Computed values

crystal & space group & functional & result \\
\hline
PdYSi3 & No. 107 & r2SCAN & Im ε_inter at ħω = 3 eV 19; Im ε_inter at ħω = 5 eV 7.2 \\
C20H12N6O2 & No. 14 & r²SCAN+rVV10 & effective mass of holes in the b direction 1.0 m0; effective mass of holes in the a direction 1.7 m0 \\
CrInZnSe4 & No. 74 & r2SCAN & electron effective mass 0.92 m0 \\
ordered Hf0.25Ti0.75 & No. 194 & r2SCAN & Im ε_inter at ħω = 3 eV 15; Im ε_inter at ħω = 5 eV 7.9 \\